Calculated properties

When the gas-phase reaction Zn(acac)2(NHMe2) → Zn(acac)2 + HNMe2 (acac: acetylacetonato) is calculated with ωB97M(2)//PBE0-D3(BJ) (remark: not checked against measurements), the bond-breaking enthalpy at 298 K is 54.0 kJ/mol. We ran HSE06 (partly with r2SCAN force constants) + T-matrix and Boltzmann transport on lithium in an interstitial position (Li_i) in α-alumina (+1 charge state, 1 × 10²⁰ defects per cm³, excluding scattering by free carriers, isotropic average) (remark: the same calculation in r2SCAN missed its lab check on dopants that give free carriers; the defect's scattering is probably a little low) and found that its κL (300 K, boundary MFP 20 nm) is 11.8 W/m-K, its κL (300 K, boundary MFP 100 nm) is 19.6 W/m-K and its κL (300 K, boundary MFP 1000 nm) is 29.1 W/m-K. When the gas-phase dissociative ionization e⁻ + CHClBrI → CHClI⁺ + Br + 2 e⁻ is calculated with ωB97M-V//ωB97X-D3(BJ), the Eth (thermochemical, 0 K) is 10.43 eV. When the conversion of the adsorbates Al(CH3CH(CH2)CH3)3Br and ScBr2 into the adsorbates Al(CH3CH(CH2)CH3)2Br and Sc(CH3CH(CH2)CH3)Br2 on Al3Sc(111) terminated by a mixed Al–Sc layer is calculated with optB88-vdW//rev-vdW-DF2 (remark: the same calculation in rev-vdW-DF2 missed its lab check; the saddle is only one stage's, and another may be higher; DFT didn't follow the whole path), the activation barrier with respect to the separately adsorbed reactants is 0.58 eV. We ran CCSD(T)//ωB97X-D3(BJ) on dissociative electron attachment to gas-phase MoF3Cl3 yielding MoF3Cl2⁻ + Cl (remark: not checked against measurements; a large triples correction) and found that its Eth (thermochemical, 0 K) is -2.11 eV. We ran r2SCAN+rVV10 on the etch step (*O)2Si(OH)2 + HCOOH(g) → (*O)Si(OCHO)(OH)2 + *OH (HCOOH breaking the Si-O back bond) on SiO2(0001) (α-quartz, 9.7 geminal SiOH/nm²) (lateral cell size: 1.44 nm²) and found that its vacuum-aligned HOMO level of the starting slab is -8.38 eV, its LUMO level of the slab before the etch step (E_vac = 0) is -1.92 eV and its transition-state shift in the cell's outward dipole moment, referenced to the surface before the step is 0.08 e Å. When V_O near the a-HfO2/a-InGaZn4O7 interface (5.5 Å from interface 1 in a-InGaZn4O7, coordinated by 1 In and 3 Zn) is calculated with HSE06 (remark: one site in one model; the glass itself may hold the carrier; a nearby site is lower; a lower state of another sort isn't counted; not converged with the cell's size; a lower structure may be missing; this method missed its lab check; includes rebonding), the ΔQ between the relaxed geometries of charge states +2 and 0 is 21.3 amu^½ Å. We ran ωB97M(2) with measured sublimation enthalpies and rev-vdW-DF2's formation energy of the solid on the reaction Ni(CH2CHCH2)Cp(g) + Si2H6(g) → NiSi2(s) + 4 C2H2(g) + 4 H2(g) (remark: the same calculation in ωB97M-V missed its lab check) and found that its ΔH(298 K) of reaction is 6.95 eV. We ran transition-state theory on PBEsol with r2SCAN+rVV10's prefactor on a single Ru adatom on one layer of pseudomorphic Ag on Mo(110) (remark: not checked against measurements; the clean slab's structure differs between functionals; the added element's arrangement is assumed; the prefactor is assumed, and may be tenfold off) and found that its single-path rate of place exchange between adatom and surface atom at 25 °C is 0.014 s⁻¹, its single-path rate of place exchange between adatom and surface atom at 100 °C is 10 s⁻¹, its single-path rate of place exchange between adatom and surface atom at 250 °C is 19000 s⁻¹ and its single-path rate of place exchange between adatom and surface atom at 400 °C is 1.2e+06 s⁻¹. When a freestanding Hf0.5Zr0.5O2 membrane with (112) faces and 8 cation layers, derived from the tetragonal P42/nmc polymorph (orientation given for a 3.6 Å × 3.6 Å × 5.2 Å cell, alternating hafnium and zirconium planes, biaxial strain ε = -3%, bare surfaces) is calculated with PBEsol on r2SCAN+rVV10 geometries (remark: not checked against measurements), the bulk energy change from the unstrained monoclinic (P21/c) phase to the parent crystal at the slab's strain is 161.5 meV per cation. When Ta at the Σ9 (221)[1-10] symmetric tilt grain boundary in fcc Cu (substituting for Cu, 1.3 solute atoms per nm²) is calculated with r2SCAN + Landauer transport (remark: this method missed its lab check on pure metals' clean boundaries; may not be converged), the excess specific resistance relative to the clean boundary is 0.22 fΩ m², the areal resistance is 0.470 fΩ m², the mean electron reflection probability is 34.9 % and the Landauer conductance per unit cross-sectional area is 0.7419 ×10¹⁵ S/m². We ran r2SCAN+rVV10 on HBr adsorbed on a free monolayer of h-BN (coverage 0.74 per nm², intact) and found that its net Bader charge of the adsorbate is -0.04 e and its adsorption-induced change in vacuum level, ΔE_vac is 0.36 eV.